DFT results

At the r2SCAN ΔSCF level, a Ga atom (with a share of the trapped electrons; neighbours O at 1.91, 1.91 and 1.94 Å; nearest metal Ga at 2.49 Å; 2.48 Å from the defect) at an O vacancy holding one H (charge -1; as H on metal; the missing O was bonded to 3 Ga; nearest metals Ga at 1.6 Å, Ga at 1.8 Å, Ga at 2.5 Å, Ga at 3.4 Å and Ga at 3.6 Å) in indium gallium oxide (amorphous, 1 In per 5 Ga) (remark: not checked against measurements; a learned potential made the glass; metals trap two of the electrons, and in HSE06 such forms are almost never as stable as charge +1; without the cell's charged background, about 0.2 eV higher per unit of positive charge) shows a core-level Ga 2p binding-energy shift (relative to its element's mean in the defect-free film) of -0.62 eV.
At the LDA level, an antiparallel bilayer of GaSe-type AlS on HfS2 sliding from AbC AccA to AbC BaaB stacking (bottom-up stacking notation, uppercase anions, strained into a commensurate 1×1 cell) (remark: not checked against measurements) shows a lattice constant of 3.538 Å, a change in the electrostatic potential step (vacuum above minus below) of -72.6 mV, a switchable 2D polarization (half the magnitude of the change in the vertical dipole per area) of 0.322 pC/m, a sliding barrier (out of AbC AccA stacking) of 22.79 meV per unit cell, a sliding barrier per area (out of AbC AccA stacking) of 2.103 meV/Å² and a sliding barrier (out of AbC BaaB stacking) of 3.76 meV per unit cell.
At the HSE06 ΔSCF on r2SCAN+rVV10 geometries level, a surface Hf atom (bonded to 4 F and O, and to N of the adsorbate; 0.1 Å above the adsorbate-free surface's top heavy atom) beside intact adsorbed Hf(NEtMe)4 on monoclinic HfO2(-111) fluorinated to 18.3 F atoms/nm² (surface coverage 0.76 nm⁻²) (remark: its lab check passed, but had no case like this; the surface is metastable, as it has a lower form; its calibration, in a metal, may not carry over; a bond of the surface opens; less sure, as electrons probably drifted into a level that the hole pulls down; less sure for a transition metal in a compound) shows a core-level Hf 4f7/2 binding energy (from the vacuum level of the adsorbate-free surface, calibrated to one measured line) of 24.36 eV.
At the r2SCAN on HSE06 geometries level, C on O's site next to C on O's site in α-Al2O3 (R-3c) (charge -1, spin 1/2, about C1 symmetry, nucleus: C with 1 C at 1.59 Å and 4 Al at 1.92 to 2.13 Å, part of the defect, 1.59 Å from the atom with the most spin) shows a net spin on the atom (in its Voronoi cell) of 0.171 electrons.
According to r2SCAN, diffusion of the pair of substitutional B and a vacancy on Si sites along the Σ11 (113)[1-10] symmetric tilt grain boundary in fluorite NiSi2 (remark: not checked against measurements) has a migration barrier (along [1-10]) of 1.27 eV and a migration barrier (along [33-2]) of 2.78 eV.
According to BEEF-vdW on rev-vdW-DF2 geometries, an ordered monolayer of the thiol C4H10S (R-SH → RS* + ½ H2, R = butyl) on clean Al(111) single-crystal surface (surface density 4.84 molecules per nm², 1 in each cell) (remark: not checked against measurements) has a work function of the uncoated surface of 4.32 eV.
At the HSE06 on r2SCAN geometries level, an O atom (bonded to 2 In and 1 Ga at 1.89 to 2.20 Å) in non-crystalline In–Ga–Zn oxide with [In]:[Ga]:[Zn] = 3:1:1 (melt-quench model no. 6, without defects) (remark: such values missed their lab check; a learned potential made the glass) shows a quadrupole coupling C_Q of ¹⁷O of 6.60 MHz.
At the HSE06 level, an O vacancy with added 2 F near the interface of amorphous La2O3 on amorphous HfO2 (0.5 Å into the amorphous HfO2 from interface 1) (remark: one site in one model; its depth differs with its charge; this method missed its lab check) shows an isotropic O-17 hyperfine coupling of the atom with the most spin (charge state +4) of -17.5 MHz.
According to HSE06 + transition-state theory with r2SCAN prefactors, interstitial O in amorphous In-Zn oxide (In:Zn = 1:3) (mean over sites) (remark: a learned potential made the glass; not checked against measurements; it may sooner change its charge at most sites; a lower hop is often missed) has a log10 of the lowest-barrier hop's rate per second (charge 0, the O-O bond passes to another pair of O, at 100 °C) of -6.2, a log10 of the lowest-barrier hop's rate per second (charge 0, the O-O bond passes to another pair of O, at 250 °C) of -0.7 and a log10 of the lowest-barrier hop's rate per second (charge 0, the O-O bond passes to another pair of O, at 400 °C) of 2.4.
At the HSE06 at r2SCAN's lattice level, S_{As}-Zn_{Ga} in CuAu-type InGaAs2 (In and Ga in alternate (001) planes (the real alloy is mostly random), charge 0, Cs symmetry, atom: the defect's S, with 1 Ga, 1 Zn and 2 In as neighbours) shows a single-atom (Einstein) wavenumber (stiffest axis, with all other atoms held, 64-site cell, one k-point) of 250 cm-1.
At the rev-vdW-DF2 level, the reaction TaCp(CO)4* → TaCp(CO)3* + CO* on N-terminated ε-TaN(10-11) (remark: this method missed its lab check) shows an activation barrier from the adsorbed reactant of 0.51 eV and an energy of the transition state relative to the gas-phase reactant of -3.25 eV.
According to r2SCAN, Zr_{Al}-V_{Al} in wurtzite AlN (No. 186) (q = -2) has a Bader charge of N (one atom 3.5 Å from the defect's centre) of -2.29 e, a Bader charge of Al (mean over 2 atoms 4.0 Å from the defect's centre) of 2.40 e, a Bader charge of N (one atom 4.1 Å from the defect's centre) of -2.40 e, a Bader charge of Al (one atom 4.1 Å from the defect's centre) of 2.39 e and a Bader charge of Al (one atom 4.2 Å from the defect's centre) of 2.39 e.
According to r2SCAN, Al_{La} in hexagonal La2O3 (No. 164) (charge +1, C1 but nearly Cs symmetry, atom: the defect's Al, with 4 O as neighbours) has an on-site force constant (stiffest axis, with all other atoms held) of 25.0 eV/Å², an on-site force constant (middle axis, with all other atoms held) of 23.7 eV/Å² and an on-site force constant (softest axis, with all other atoms held) of 20.1 eV/Å².
At the ωB97M-V//ωB97X-D3(BJ) level, gaseous IrH(acac)Cl (acac: acetylacetonate) shows an energy of the triplet relative to the singlet of 35.6 kJ/mol.
At the r2SCAN level, an ordered alloy with Ta on 1 of 16 Ru sites in Ru (P63/mmc) (neutral Ru15Ta cell of symmetry P-6m2) shows a mean lattice constant a (of the host's cell) of 2.717 Å and a mean lattice constant c (of the host's cell) of 4.298 Å.
According to r2SCAN on r2SCAN+rVV10 geometries, a surface Mo atom (bonded to 10 Mo, and to 2 C of the adsorbate; 0.1 Å above the adsorbate-free surface's top heavy atom) beside intact adsorbed 2,2,6,6-tetramethyl-3,5-heptanedione (enol) on uncovered (110) face of molybdenum (surface coverage 0.65 nm⁻²) has a Bader charge of Mo (ground state) of 0.28 e and a Bader charge of Mo (with the core hole, counting its charge) of -0.19 e.
According to ωB97X-D3(BJ), the gas-phase ligand exchange Ir(Me-amd)(CO)2 + Si2H6 → IrH(CO)2 + CH3NC(CH3)N(CH3)SiH2SiH3 (Me-amd: N,N'-dimethylacetamidinate) has a transition-state entropy at 298 K and 1 bar (relative to the separated reactants, singlet path, step 1 of 2) of -178.2 J/(mol K) and a zero-point contribution to the transition-state enthalpy (relative to the separated reactants, singlet path, step 1 of 2) of 4.0 kJ/mol.
According to RPBE//rev-vdW-DF2, bond cleavage in O3* yielding O2* and O* on the (111) facet of Ir after preadsorption of 1.2 C5H4Et per nm² (supercell area of 1.61 nm²) (remark: not checked against measurements; an adsorbed state may be short-lived; it may split as it lands) has a reaction energy (each species adsorbed separately) of -1.93 eV.
At the r2SCAN level, an O atom (bonded to 2 In and 2 Zn; to 3 In and 1 Zn without the defect; 3.87 Å from the defect) at an O vacancy (charge +2; the missing O was bonded to 1 In and 3 Zn; nearest metals Zn at 1.9 Å, Zn at 2.1 Å, In at 2.5 Å, Zn at 2.6 Å and Zn at 3.1 Å) in amorphous In-Ga-Zn oxide (In:Ga:Zn = 2:1:3) (remark: such values missed their lab check; a learned potential made the glass) shows a quadrupole coupling C_Q of ¹⁷O of 2.86 MHz and a field-gradient asymmetry η of 0.22.
According to LDA, polar orthorhombic (Pca21) Hf0.5Zr0.5O2 with Ba on 3.12% of the cation sites and compensating vacancies on 1.56% of the O sites ((001) film at +2% biaxial strain, one quasi-random Zr16Hf15BaO63 cell, uniform polarization reversal through the tetragonal structure) (remark: not checked against measurements; the tetragonal structure is no minimum here, so the path may pass by others) has a switching barrier of 54.2 meV per formula unit, an energy of the reversed state relative to the start, with the dopants left in place of 38.6 meV per formula unit and a spontaneous polarization (half the charge switched along c) of 45.1 μC/cm².
At the r2SCAN ΔSCF level, an O atom (of a hydroxyl; neighbours In at 2.14 Å (which has 5 O), In at 2.17 Å (6 O); H at 0.966 Å; 0.97 Å from the defect) at interstitial H (charge +1; as a hydroxyl; nearest metals In at 2.8 Å, Zn at 2.8 Å, In at 2.9 Å, Ga at 3.4 Å and In at 3.7 Å) in amorphous In-Ga-Zn oxide (In:Ga:Zn = 10:1:1) (remark: a learned potential made the glass; includes a lasting rearrangement of the glass; without the cell's charged background, about 0.2 eV higher per unit of positive charge) shows a core-level O 1s binding-energy shift (relative to its element's mean in the defect-free film) of 1.36 eV.
At the r2SCAN+rVV10 level, an O atom (bonded to O, and to O of the surface) of intact adsorbed O3 on clean m-ZrO2(-111) (surface coverage 0.75 nm⁻²) shows a bond length O-O of 1.38 Å, a bond length O-O (to the surface) of 1.46 Å and a height above the adsorbate-free surface's top heavy atom of 1.2 Å.
At the DD-r2SCAN level, Ni on Sn's site in rutile SnO2 (P42/mnm) (net spin 1 μB at charge +1 and 0 μB at charge 0) (remark: a lower electronic state was found; such values missed their lab check) shows a vertical emission energy if radiative (electron capture at charge +1) of 1.81 eV and a vertical photoionization energy (hole release from charge +1) of 2.17 eV.
According to HSE06, Be_{i} in Si-I (charge +1, spin 1/2, about D3d symmetry, nucleus: Si with 4 Si at 2.35 to 2.37 Å, 4.47 Å from the atom with the most spin, mean of 6 alike) has a net spin on the atom (in its Voronoi cell) of 0.005 electrons and a net s spin on the atom (in its PAW sphere) of 0.002 electrons.